First-principles data

sX-LDA run on Zn4SnPbGe2As8 (No. 5) (remark: doubtful: it includes the strain energy of another functional's geometry) finished: energy of mixing from Zn2SnGeAs4 and Zn2PbGeAs4 in the I-4 structure = 0.748 meV/atom